{"formula": "amorphous In-Zn mixed oxide with a molar In-to-Zn ratio of 1:3", "case": "Zn atom (bonded to 4 O; 2.73 Å from the defect) at an O vacancy holding two H (charge 0; as two H on metals; the missing O was bonded to 4 Zn; nearest metals Zn at 1.7 Å, Zn at 2.0 Å, Zn at 2.5 Å, Zn at 3.1 Å and Zn at 3.4 Å)", "xc": "LAK on r²SCAN geometries", "remark": "such values missed their lab check; a learned potential made the glass; includes a lasting rearrangement of the glass", "electric quadrupole interaction constant C_Q(⁶⁷Zn) [MHz]": -19.3}
{"formula": "amorphous Ga-Zn mixed oxide with a molar Ga-to-Zn ratio of 1:1", "case": "Zn atom (bonded to 4 O; 3.28 Å from the defect) at an O vacancy holding one H (charge +1; as H on metal; the missing O was bonded to 2 Ga and 1 Zn; nearest metals Ga at 1.6 Å, Ga at 2.0 Å, Zn at 2.5 Å, Zn at 3.1 Å and Zn at 3.3 Å)", "xc": "DFT (r2SCAN)", "remark": "such values missed their lab check; a learned potential made the glass", "electric quadrupole interaction constant C_Q(⁶⁷Zn) [MHz]": -18.1, "asymmetry parameter η of the electric field gradient tensor": 0.60}
{"formula": "amorphous In-Zn mixed oxide with a molar In-to-Zn ratio of 1:5", "case": "Zn atom (bonded to 4 O; 3.56 Å from the defect) at an O vacancy holding one H (charge -1; as H on metal; the missing O was bonded to 1 In and 3 Zn; nearest metals Zn at 1.6 Å, Zn at 1.9 Å, In at 2.1 Å, Zn at 2.5 Å and Zn at 3.1 Å)", "xc": "LAK on r²SCAN geometries", "remark": "such values missed their lab check; a learned potential made the glass; it may ionize in a larger cell; metals trap two of the electrons, and in HSE06 such forms are almost never as stable as charge +1", "electric quadrupole interaction constant C_Q(⁶⁷Zn) [MHz]": 16.1}
{"formula": "amorphous oxide with a metal composition of In:Ga:Zn = 1:2:1", "case": "Zn atom (bonded to 3 O; to 4 O without the defect; 2.60 Å from the defect) at interstitial H (charge -1; as H on metal; nearest metals Ga at 1.6 Å, Zn at 2.2 Å, Zn at 2.6 Å, Ga at 3.1 Å and Ga at 3.2 Å)", "xc": "DFT (r2SCAN)", "remark": "such values missed their lab check; a learned potential made the glass; usually not the lowest form at this charge; includes a lasting rearrangement of the glass", "electric quadrupole interaction constant C_Q(⁶⁷Zn) [MHz]": 45.2, "asymmetry parameter η of the electric field gradient tensor": 0.15}
{"formula": "amorphous Ga-Zn mixed oxide with a molar Ga-to-Zn ratio of 1:2", "case": "Zn atom (bonded to 4 O at 1.92 to 2.05 Å), non-defective cell, melt-quench realization 3", "xc": "LAK on r²SCAN geometries", "remark": "such values missed their lab check; a learned potential made the glass", "electric quadrupole interaction constant C_Q(⁶⁷Zn) [MHz]": 24.8}
{"formula": "amorphous In-Zn mixed oxide with a molar In-to-Zn ratio of 1:2", "case": "Zn atom (bonded to 4 O at 1.90 to 2.05 Å), non-defective cell, melt-quench realization 3", "xc": "r²SCAN with semicore states", "remark": "such values missed their lab check; a learned potential made the glass", "electric quadrupole interaction constant C_Q(⁶⁷Zn) [MHz]": 22.0}
{"formula": "amorphous oxide with a metal composition of In:Ga:Zn = 2:1:3", "case": "Zn atom (bonded to 3 O; 3.81 Å from the defect) at interstitial H (charge +1; as a hydroxyl; nearest metals Zn at 2.4 Å, Zn at 2.4 Å, In at 2.5 Å, In at 2.6 Å and In at 2.7 Å)", "xc": "DFT (r2SCAN)", "remark": "such values missed their lab check; a learned potential made the glass", "electric quadrupole interaction constant C_Q(⁶⁷Zn) [MHz]": 45.4, "asymmetry parameter η of the electric field gradient tensor": 0.88}
{"formula": "amorphous In-Ga-Zn oxide (In:Ga:Zn = 1:3:6)", "case": "Zn atom (bonded to 4 O; 2.52 Å from the defect) at interstitial H (charge +1; as a hydroxyl; nearest metals Zn at 2.5 Å, Ga at 2.7 Å, In at 2.8 Å, Zn at 3.0 Å and Zn at 3.1 Å)", "xc": "HSE06 on r²SCAN geometries", "remark": "such values missed their lab check; a learned potential made the glass", "electric quadrupole interaction constant C_Q(⁶⁷Zn) [MHz]": -23.8}
{"formula": "amorphous In-Zn mixed oxide with a molar In-to-Zn ratio of 2:1", "case": "Zn atom (bonded to 4 O; 3.85 Å from the defect) at interstitial H (charge -1; as H on metal; nearest metals Zn at 1.7 Å, In at 1.9 Å, Zn at 2.8 Å, Zn at 3.0 Å and Zn at 3.4 Å)", "xc": "LAK on r²SCAN geometries", "remark": "such values missed their lab check; a learned potential made the glass; usually not the lowest form at this charge; includes a lasting rearrangement of the glass", "electric quadrupole interaction constant C_Q(⁶⁷Zn) [MHz]": 26.3}
{"formula": "amorphous Ga-Zn mixed oxide with a molar Ga-to-Zn ratio of 1:5", "case": "Zn atom (bonded to 3 O at 1.89 to 1.93 Å), non-defective cell, melt-quench realization 5", "xc": "r²SCAN with semicore states", "remark": "such values missed their lab check; a learned potential made the glass", "electric quadrupole interaction constant C_Q(⁶⁷Zn) [MHz]": 54.2}
{"formula": "amorphous oxide with a metal composition of In:Ga:Zn = 5:1:3", "case": "Zn atom (bonded to 4 O at 1.89 to 2.15 Å), non-defective cell, melt-quench realization 6", "xc": "LAK on r²SCAN geometries", "remark": "such values missed their lab check; a learned potential made the glass", "electric quadrupole interaction constant C_Q(⁶⁷Zn) [MHz]": -24.7}
{"formula": "amorphous oxide with a metal composition of In:Ga:Zn = 3:1:1", "case": "Zn atom (with a share of the trapped electrons; neighbours O at 1.95 and 2.04 Å; H at 1.68 Å; nearest metal In at 2.57 Å; 1.68 Å from the defect) at an O vacancy holding one H (charge -1; as H on metal; the missing O was bonded to 2 In and 2 Zn; nearest metals Zn at 1.7 Å, Zn at 1.9 Å, In at 2.4 Å, Zn at 2.5 Å and Ga at 3.2 Å)", "xc": "HSE06 on r²SCAN geometries", "remark": "such values missed their lab check; a learned potential made the glass; it may ionize in a larger cell; metals trap two of the electrons, and in HSE06 such forms are almost never as stable as charge +1; includes a lasting rearrangement of the glass", "electric quadrupole interaction constant C_Q(⁶⁷Zn) [MHz]": -14.9, "asymmetry parameter η of the electric field gradient tensor": 0.29}
{"formula": "amorphous oxide with a metal composition of In:Ga:Zn = 2:1:1", "case": "Zn atom (bonded to 5 O; to 4 O without the defect; 3.57 Å from the defect) at an O vacancy (charge 0; the missing O was bonded to 3 In and 1 Zn; nearest metals In at 1.8 Å, Zn at 2.1 Å, In at 2.3 Å, In at 2.3 Å and Ga at 3.3 Å)", "xc": "DFT (r2SCAN)", "remark": "such values missed their lab check; a learned potential made the glass", "electric quadrupole interaction constant C_Q(⁶⁷Zn) [MHz]": -28.9, "asymmetry parameter η of the electric field gradient tensor": 0.48}
{"formula": "amorphous oxide with a metal composition of In:Ga:Zn = 1:3:2", "case": "Zn atom (bonded to 5 O; 3.34 Å from the defect) at an O vacancy holding one H (charge +1; as H on metal; the missing O was bonded to 2 Ga and 1 Zn; nearest metals Ga at 1.8 Å, Ga at 1.9 Å, Zn at 2.2 Å, Ga at 2.9 Å and Zn at 3.4 Å)", "xc": "LAK on r²SCAN geometries", "remark": "such values missed their lab check; a learned potential made the glass", "electric quadrupole interaction constant C_Q(⁶⁷Zn) [MHz]": -15.9}
{"formula": "amorphous Ga-Zn oxide (Ga:Zn = 2:1)", "case": "Zn atom (bonded to 4 O; 3.90 Å from the defect) at an O vacancy (charge 0; the missing O was bonded to 2 Ga and 1 Zn; nearest metals Ga at 1.5 Å, Ga at 1.7 Å, Zn at 2.6 Å, Zn at 3.2 Å and Ga at 3.6 Å)", "xc": "DFT (r2SCAN)", "remark": "such values missed their lab check; a learned potential made the glass", "electric quadrupole interaction constant C_Q(⁶⁷Zn) [MHz]": -13.1, "asymmetry parameter η of the electric field gradient tensor": 0.42}
{"formula": "amorphous oxide with a metal composition of In:Ga:Zn = 5:1:6", "case": "Zn atom (bonded to 4 O at 1.90 to 1.99 Å), non-defective cell, melt-quench realization 6", "xc": "LAK on r²SCAN geometries", "remark": "such values missed their lab check; a learned potential made the glass", "electric quadrupole interaction constant C_Q(⁶⁷Zn) [MHz]": 22.3}
{"formula": "amorphous oxide with a metal composition of In:Ga:Zn = 3:2:1", "case": "Zn atom (bonded to 4 O; 2.57 Å from the defect) at interstitial H (charge -1; as a hydroxyl; nearest metals Ga at 2.3 Å, Ga at 2.6 Å, Zn at 2.6 Å, Ga at 2.7 Å and In at 2.9 Å)", "xc": "HSE06 on r²SCAN geometries", "remark": "such values missed their lab check; a learned potential made the glass; it may ionize in a larger cell; metals trap two of the electrons, and in HSE06 such forms are almost never as stable as charge +1", "electric quadrupole interaction constant C_Q(⁶⁷Zn) [MHz]": 22.5}
{"formula": "amorphous oxide with a metal composition of In:Ga:Zn = 1:1:4", "case": "Zn atom (bonded to 4 O; 3.69 Å from the defect) at an O vacancy with one H 2.9 Å away (charge -1; as H on metal; the missing O was bonded to 4 Zn; the metals nearest to the vacant site are Zn at 1.1 Å, Zn at 1.6 Å, Zn at 2.2 Å, Zn at 3.2 Å and Zn at 3.3 Å)", "xc": "HSE06 on r²SCAN geometries", "remark": "such values missed their lab check; a learned potential made the glass; metals trap two of the electrons, and in HSE06 such forms are almost never as stable as charge +1; includes a lasting rearrangement of the glass", "electric quadrupole interaction constant C_Q(⁶⁷Zn) [MHz]": -24.5}
{"formula": "amorphous oxide with a metal composition of In:Ga:Zn = 3:1:2", "case": "Zn atom (bonded to 4 O; 3.17 Å from the defect) at an O vacancy (charge +2; the missing O was bonded to 2 In, 1 Ga and 1 Zn; nearest metals In at 1.9 Å, Ga at 2.0 Å, In at 2.6 Å, In at 2.9 Å and Zn at 3.2 Å)", "xc": "HSE06 on r²SCAN geometries", "remark": "such values missed their lab check; a learned potential made the glass; includes a lasting rearrangement of the glass; the sign means little, as η is near 1", "electric quadrupole interaction constant C_Q(⁶⁷Zn) [MHz]": -21.9}
{"formula": "amorphous In-Zn oxide (In:Zn = 1:1)", "case": "Zn atom (bonded to 4 O; 3.75 Å from the defect) at an O vacancy holding one H (charge -1; as H on metal; the missing O was bonded to 1 In and 2 Zn; nearest metals Zn at 1.8 Å, In at 2.4 Å, Zn at 2.4 Å, In at 3.4 Å and Zn at 3.7 Å)", "xc": "HSE06 on r²SCAN geometries", "remark": "such values missed their lab check; a learned potential made the glass; it may ionize in a larger cell; metals trap two of the electrons, and in HSE06 such forms are almost never as stable as charge +1", "electric quadrupole interaction constant C_Q(⁶⁷Zn) [MHz]": 16.5}
{"formula": "amorphous In-Ga-Zn oxide (In:Ga:Zn = 2:3:1)", "case": "Zn atom (bonded to 5 O; 2.85 Å from the defect) at interstitial H (charge +1; as a hydroxyl; nearest metals Ga at 2.4 Å, Ga at 2.5 Å, Ga at 2.6 Å, In at 2.8 Å and Zn at 2.8 Å)", "xc": "HSE06 on r²SCAN geometries", "remark": "such values missed their lab check; a learned potential made the glass; the sign means little, as η is near 1", "electric quadrupole interaction constant C_Q(⁶⁷Zn) [MHz]": 12.9}
{"formula": "a-InGaZnO4 model prepared by cooling at 3 K/ps", "case": "Zn atom (bonded to 4 O at 1.94 to 2.09 Å), non-defective cell, melt-quench realization 6", "xc": "LAK on r²SCAN geometries", "remark": "such values missed their lab check; a learned potential made the glass; the sign means little, as η is near 1", "electric quadrupole interaction constant C_Q(⁶⁷Zn) [MHz]": -12.3}